DFT results

Compound	Symmetry	Functional	Modulus of rigidity [GPa]	Modulus of elasticity [GPa]
CsSnSbTe3	P2_1/m	r2SCAN+rVV10	12	30
Ta2CN	P4/mmm	DFT (r2SCAN)	191	484
BaPO3F	P21/c	DFT (r2SCAN)	24	62
Hf9W4Se	P6_3/mmc	DFT (r2SCAN)	64	167
PdPt2Te6	P-31m	r2SCAN+rVV10	33	84
Ag5Ga	C2/m	r2SCAN+rVV10	23	63
β-tin(II) tetraborate	-	DFT-PBEsol	120	279
SrPdF4	I4/mcm	DFT-PBEsol	23	62
TaTeCl9	C2/c	r2SCAN+rVV10	5	14
LiMnO2	Pmmn	r2SCAN+U	76	187
In2HfS3	P2_1/m	r2SCAN+rVV10	15	37
La2Ag2Zn15	R-3m	DFT (r2SCAN)	44	114
LuSn3	Cmcm	DFT (r2SCAN)	36	91
BeGeN2	Pna2_1	DFT (r2SCAN)	157	377
Ga5GeSb3Te	P1	r2SCAN+rVV10	34	85
lanthanum rhodium oxide	Cmcm	DFT (r2SCAN)	81	214